Compound, Space group, Case, Functional, Remark, Result
"In-Ga-Zn oxide (amorphous, 3:2:1 metal atomic ratio)", -, "O atom (bonded to 1 In, 1 Ga and 1 Zn; 3.31 Å from the defect) at an O vacancy (charge +2; the missing O was bonded to 1 In, 1 Ga and 1 Zn; nearest metals In at 2.2 Å, Ga at 2.5 Å, Zn at 2.7 Å, Zn at 2.7 Å and In at 3.5 Å)", LAK on r²SCAN geometries, such values missed their lab check; a learned potential made the glass, quadrupole coupling C_Q of ¹⁷O 4.09 MHz
atomic H adsorbed on Ru(0001) precovered with 1.9 cod per nm², -, "1.59 nm² cell, cod: 1,5-cyclooctadiene", rev-vdW-DF2, -, net Bader charge on the adsorbate -0.28 e; work function change on adsorption -0.02 eV; highest harmonic wavenumber of the adsorbate 1126 cm-1
polar o-HfO₂ co-doped on the cation sublattice with Ca (3.12%) and Nb (6.25%), -, "unstressed, one Hf₂₉Nb₂CaO₆₄ SQS, +P to −P along the lowest unconstrained path located, 32 f.u. switched", HSE06 on r²SCAN+rVV10 geometries, not checked against measurements, switching barrier 65.8 meV per formula unit
wurtzite gallium(III) nitride, -, "Rh atom occupying a Ga lattice site, charge -1, spin 3/2, about C3v symmetry, nucleus: Rh with 4 N at 2.13 Å, part of the defect and with the most spin", DD-PBE0 on HSE06 geometries, -, net spin on the atom (in its Voronoi cell) 2.067 electrons
"O-deficient, Al-doped monoclinic Hf₀.₇₅Zr₀.₂₅O₂ (P21/c), 6.25% of cation sites holding Al and 1.56% of O sites empty for charge neutrality", -, "no applied stress, one SQS realization with cell contents Hf₂₃Zr₇Al₂O₆₃", GGA-PBEsol, -, mean static permittivity (at fixed strain) 18.3; lowest principal static permittivity (at fixed strain) 15.4; middle principal static permittivity (at fixed strain) 18.8; highest principal static permittivity (at fixed strain) 20.7
a-In-Ga-O (cation ratio In:Ga = 1:1), -, "O atom (bonded to 1 In and 2 Ga; 2.48 Å from the defect) at an O vacancy holding one H (charge -1; as H on metal; the missing O was bonded to 2 In and 1 Ga; nearest metals Ga at 1.5 Å, In at 1.8 Å, In at 2.3 Å, Ga at 3.0 Å and Ga at 3.3 Å)", LAK on r²SCAN geometries, "such values missed their lab check; a learned potential made the glass; it may ionize in a larger cell; metals trap two of the electrons, and in HSE06 such forms are almost never as stable as charge +1", quadrupole coupling C_Q of ¹⁷O 3.57 MHz
hexagonal boron nitride, -, "Mg atom occupying a B lattice site complexed with a missing N atom, at the measured lattice, charge -1, spin 1/2, about Cs symmetry, nucleus: N with 3 B at 1.44 to 1.45 Å, 3.48 Å from the atom with the most spin, mean of 2 alike", HSE, -, principal ¹⁴N hyperfine value (smallest in size) 2.11 MHz; principal ¹⁴N hyperfine value (middle in size) 2.15 MHz; principal ¹⁴N hyperfine value (largest in size) 3.89 MHz; core-polarization part of the isotropic ¹⁴N hyperfine coupling -0.45 MHz
4H-silicon carbide, P6₃mc, "Mg atom occupying a Si lattice site complexed with a missing Si atom, on two quasi-cubic Si lattice sites, total spin moment 0 μB in the 0 charge state and 1 μB in the -1 charge state, a metastable rather than ground state in the -1 charge state", HSE, the same atoms are lower as another defect; the spin is unsure; may be a broken-symmetry spin state; such energies were too low in their lab check, vertical emission energy if radiative (electron capture at charge 0) 1.14 eV; vertical photoionization energy (electron release from charge -1) 1.91 eV; vertical emission energy if radiative (hole capture at charge -1) 1.23 eV; vertical photoionization energy (hole release from charge 0) 2.00 eV
zinc-blende indium(III) phosphide, F4̄3m, "migration of the S interstitial, path: the lowest for long-range travel, charge 0", GGA-PBEsol, the same calculation in r2SCAN missed its lab check, lowest principal value of the saddle's elastic dipole less the ground state's orientation average (positive if it expands the crystal) -3.0 eV; middle principal value of the saddle's elastic dipole less the ground state's orientation average (positive if it expands the crystal) 3.0 eV; highest principal value of the saddle's elastic dipole less the ground state's orientation average (positive if it expands the crystal) 3.5 eV
a free-standing (111) film of 2 cation layers cut from monoclinic (P21/c) ZrO2, -, with 4 × (O replaced by 2 F) on each face per 49 Å² cell, r²SCAN+rVV10, not checked against measurements; it may have no barrier to the lower form; only metastable, energy above the lowest structure found for this film 39 meV per cation
MgZnO2, Pmc21, "Ir on Mg's site, an ordered alloy", DD-RSH-CAM, "spin-orbit coupling matters here, and is left out; less sure for a partly filled d or f shell; the host's gap may be too wide", transition level above valence band (0/-1) 5.40 eV; transition level below conduction band (0/-1) 0.33 eV
missing nitrogen atom with 2 added fluorine atoms near the interface of Si₃N₄ with the polar faces of GaN, -, "1.4 Å deep in a-Si₃N₄ on N-face GaN (0001̄), interface 2", HSE, one site in one model, "net spin moment (charge state 0) 1 μB; largest Hirshfeld spin of one atom, on N (charge state 0) 0.74 μB"
the first transition state in the aqueous cleavage of the Si-Si bond of Si(SiH3)2(OH)-SiH3 (a cluster model of silicon) by OH⁻, -, "6 further explicit waters, etchant at 1 mol/L, associative path; at this point: Si-O forms and H transfer", B3LYP-D4/C-PCM, -, Si-Si distance (bond to the leaving group) 2.349 Å; magnitude of the imaginary frequency 826 cm-1; Si-O distance (forming bond) 2.686 Å; angle between the forming bond and the bond to the leaving group 75 degrees
amorphous HfO2 with 6.7 OH per nm², -, "Cl atom (bonded to W, and to Hf of the surface) of intact adsorbed WCl6, coverage 0.84 per nm²", r²SCAN on r²SCAN+rVV10 geometries, "one small patch, and a learned potential made the glass; at best metastable, as a reacted form is lower; a bond of the surface opens", "Bader charge of Cl (ground state) -0.53 e; Bader charge of Cl (with the core hole, counting its charge) 0.04 e; adsorbate's gain of Bader electrons with the core hole (which overstates the charge transfer) 0.16"
splitting of surface-bound H₂O into surface-bound OH and H on the molybdenum (321) surface already carrying 2.4 cyclopentadienyl ligands per square nanometer, -, surface cell area 1.67 nm², harmonic transition-state theory on RPBE//rev-vdW-DF2, the layer has a lower arrangement that the search missed; any barrier to entering the layer is left out, "log10 of the reaction probability per collision from the gas (300 °C, if the layer doesn't block it) -5.1"
gas-phase dissociative ionization e⁻ + CuCp(C2H4) → CuCp + C2H4⁺ + 2 e⁻, -, -, CCSD(T)//ωB97X-D3(BJ), not checked against measurements, thermochemical threshold energy at 0 K 12.40 eV
diamond cubic silicon, Fd3̄m, "Be in an interstitial position, charge +1, spin 1/2, about D3d symmetry, nucleus: Si with 4 Si at 2.35 to 2.36 Å, 3.56 Å from the atom with the most spin, mean of 2 alike", HSE, the isotropic part lacks core polarization, isotropic ²⁹Si hyperfine coupling a -47.8 MHz; axial ²⁹Si hyperfine coupling b (A∥ = a + 2b) 0.15 MHz
the reactant complex of the gas-phase ligand exchange WBr5 + Al(CH3)3 → W(CH3)Br4 + Al(CH3)2Br, -, doublet, ωB97M-V//ωB97X-D3(BJ), not checked against measurements; strong spin-orbit coupling is left out, enthalpy at 298 K relative to the separated reactants -33.2 kJ/mol
Me-amd adlayer on the Al-terminated (100) surface of NiAl, -, "1.49 nm² cell, Me-amd: N,N'-dimethylacetamidinate", rev-vdW-DF2, "not checked against measurements; a forced packing, past saturation", "mean formation energy per adsorbate (4.7 per nm², against CH4(g), NH3(g) and H2(g)) 3.38 eV"
single Sn atom on freestanding 1H-MoTe₂ monolayer with one Te vacancy in the top Te layer, -, -, RPBE on r²SCAN+rVV10 geometries, not checked against measurements; assumes that the spin changes freely, barrier to pass through the sheet from where it lands (from above) 4.26 eV; barrier to pass through the sheet from where it lands (from below) 1.92 eV
the transition state in the aqueous oxidation of the Ge-Ge bond of GeH2(GeH3)-GeH3 (a cluster model of germanium) by H2O2, -, "1 further explicit water, etchant at 1 mol/L, one-step oxidation; at this point: 2 Ge-O bonds form, Ge-Ge breaks and O-O breaks", B3LYP-D4/C-PCM, -, Ge-Ge distance (bond to the leaving group) 2.525 Å; magnitude of the imaginary frequency 449 cm-1; Ge-O distance (forming bond) 2.335 Å; angle between the forming bond and the bond to the leaving group 60 degrees
otherwise clean InN(101̄0) surface, -, "reaction OH* → O* + H* (decomposition of an adsorbed fragment; the group's H moves to a surface N atom that is three or more bonds from its site, and its O atom bonds to a surface In atom that is two bonds from its site) at two bonded surface atoms (In-OH and N-H), 1.61 nm² surface cell", transition-state theory on r²SCAN+rVV10, this method missed its lab check on barriers, log10 of the rate constant of crossing the barrier in s⁻¹ (400 °C) 5.4; log10 of the rate constant of crossing the barrier in s⁻¹ (550 °C) 6.6; log10 of the rate constant of crossing the barrier in s⁻¹ (700 °C) 7.4
individual Cl atom on the (100) surface of Ag, -, -, transition-state theory on PBEsol with r²SCAN+rVV10's prefactor, the same calculation in r2SCAN+rVV10 missed its lab check on barriers, rate per path of hopping in the easiest direction (25 °C) 4.5e+09 s⁻¹; rate per path of hopping in the easiest direction (100 °C) 1.4e+10 s⁻¹; rate per path of hopping in the easiest direction (250 °C) 4.9e+10 s⁻¹
polar orthorhombic Pca21 phase of HfO₂ codoped with nitrogen on 1.56% and hydrogen on 1.56% of the anion sites, -, "0 GPa, relaxed Hf₃₂O₆₂NH supercell, single domain, 1-axis on the long axis, 3-axis on the polarization vector as defined from cubic fluorite", r²SCAN+rVV10, not checked against measurements, elastic constant C44 96 GPa; elastic constant C55 99 GPa; elastic constant C66 138 GPa
layered hexagonal (held flat) AlN with Zn on 8.33% of the cation sites and Zr on 8.33% of the cation sites, -, "clamped to the wurtzite phase's (0001) plane at +2% biaxial strain, one quasi-random Al40Zn4Zr4N48 cell", r²SCAN+rVV10, -, effective coordination number of N 3.8; mean bond length of N 1.896 Å
clean Al(111), -, "intact adsorbed MoCl5, 0.91 nm⁻² coverage", r²SCAN on r²SCAN+rVV10 geometries, may be in another magnetic state, work function with the adsorbate 5.41 eV
reaction Zr(MeCp)2(CH3)* → Zr(MeCp)(CH3)* + (MeCp)* on Si-terminated ZrSi2(021) (axes c < a < b), -, -, optB88-vdW//rev-vdW-DF2, the same calculation in rev-vdW-DF2 missed its lab check; DFT didn't follow the whole path; further bonds break past the saddle, activation barrier from the adsorbed reactant 0.93 eV
Mn_Ni substitutional defect at the (101) twin boundary of MnP-type NiSi, -, areal solute density 1.98 atoms/nm², r²SCAN + Landauer transport, this method missed its lab check on pure metals' clean boundaries; a lower structure may exist; the solute hardly binds there; the solute's site lies off the boundary plane; the functionals differ widely on the added resistance; what a magnetic solute adds depends strongly on the functional; may not be converged, specific resistance added to the clean boundary's -0.030 fΩ m²; specific resistance 1.64 fΩ m²; mean electron reflection probability 50.7 %; Landauer conductance per area 0.3081 ×10¹⁵ S/m²
corundum (aluminum oxide), -, "Pt atom occupying an Al lattice site, charge 0, spin 1/2, about C1 symmetry, nucleus: O with 3 Al at 1.86 to 2.04 Å and 1 Pt at 2.03 Å, 2.03 Å from the atom with the most spin", r²SCAN on HSE06 geometries, -, quadrupole coupling eQVzz/h of ¹⁷O -4.32 MHz; net spin on the atom (in its Voronoi cell) 0.017 electrons
a-Ga-Zn-O (cation ratio Ga:Zn = 1:2), -, "Zn atom (bonded to 4 O; 3.82 Å from the defect) at an O vacancy holding one H (charge -1; as H on metal; the missing O was bonded to 1 Ga and 3 Zn; nearest metals Zn at 1.8 Å, Zn at 1.9 Å, Ga at 2.3 Å, Zn at 2.4 Å and Zn at 3.3 Å)", r²SCAN, "such values missed their lab check; a learned potential made the glass; metals trap two of the electrons, and in HSE06 such forms are almost never as stable as charge +1; includes a lasting rearrangement of the glass", quadrupole coupling C_Q of ⁶⁷Zn 25.1 MHz; field-gradient asymmetry η 0.05
amorphous In-Ga-Zn oxide (In:Ga:Zn = 3:1:1), -, "O atom (bonded to 3 In and 1 Zn at 2.03 to 2.26 Å), defect-free, quenched sample 6", LAK on r²SCAN geometries, such values missed their lab check; a learned potential made the glass, quadrupole coupling C_Q of ¹⁷O 2.38 MHz
ordered GeSe₀.₇₅S₀.₂₅, P1̄, "Pd atom occupying a Ge lattice site, ordered alloy, Wyckoff 2i, site coordination 1 S + 2 Se, d_avg = 2.53 Å", r²SCAN+rVV10 with HSE06 band edges, less sure for a partly filled d or f shell; a charge may not be stable, transition level above valence band (0/-1) 0.55 eV; transition level below conduction band (0/-1) 0.90 eV; transition level above valence band (-1/-2) 0.69 eV; transition level below conduction band (-1/-2) 0.77 eV